DFT results

Compound; Case; Method; Remark; Result
B on W's site in amorphous Ru46W28N26; mean over sites; RPBE on r2SCAN geometries; "not checked against measurements; a learned potential made the glass; only 2 sites gave a value"; formation energy of the substitutional atom, bulk B and W references 1.23 eV
LaCl3(10-10) surface; reaction La(acnac)2* + Cl* + Hacnac(g) → La(acnac)3* + HCl(g) (acnac = 4-iminopent-2-en-2-olate) at a top La atom (originally bonded to 8 Cl), 1.96 nm² surface cell; ωB97M-V//r2SCAN+rVV10; "not checked against measurements; a state may be metastable"; energy of reaction for ligand uptake 0.69 eV